Simulation summary

We ran vdW-DF3-opt1 on BaMg4Ga2Sn (P4/mmm) and found that its average volume per atom is 25.2 A^3/atom.